DFT results

Calculations on a surface F atom (bonded to Si, and to Hf of the adsorbate; level with the adsorbate-free surface's top heavy atom) beside intact adsorbed HfCl4 on F-terminated Si(100)-(2×1) (one F per dimer atom) (coverage 0.85 per nm²) with r²SCAN+rVV10 (remark: at best metastable, as a reacted form is lower) yield a d(F–Si) of 1.64 Å and a distance from surface F to the bonded Hf atom of the adsorbate of 2.49 Å.